Simulation summary

## Ti2AlC [R3m]
SCAN results
mean density of states in a window of roughly ±0.2 eV centred on EF: 0.334 states/eV per atom
average Fermi velocity: 4.369 10⁵ m/s

## ZnLa2 [P4/mmm]
DFT (r2SCAN) results
mean density of states in a window of roughly ±0.2 eV centred on EF: 1.148 states/eV per atom
direction-averaged ωp: 3.595 eV
intraband plasma frequency ωp (E ∥ ab): 3.913 eV
Drude ħω_p (c-axis component): 2.854 eV
directionally averaged resistivity–mean free path product: 16.05 10⁻¹⁶ Ω m²
ρλ perpendicular to the c-axis: 13.54 10⁻¹⁶ Ω m²